DFT results

Crystal & Space group & System & Theory & Remark & Result \\
\hline
Ti2Pt9In & P4/mmm & Mo substituting for Ti, 1 in 4 & PET-OMat-S (machine-learned potential) & - & substitution energy E$_{sub}$ 2.77 eV \\
Fe4PtNi & Pmmm & (110) surface, 8.3 Å film & PBEsol & - & nearest-neighbor distance averaged over all atoms 2.460 angstrom; extent of the slab's atomic coordinates along the surface normal 6.336 angstrom; closest atom–atom distance 2.410 angstrom \\
HfB$_{12}$ & Fm$\bar{3}$m & - & TM & - & volume 7.6 Å³ per atom \\
fluorite-type NpH$_{2}$ & - & - & PBEsol+SOC & not the ground state & N(E) within ~0.4 eV of E$_{F}$ 1.404 states/eV per atom; largest atomic spin magnetic moment 3.127 μB; maximum magnitude of the site-projected orbital moment 2.879 μB \\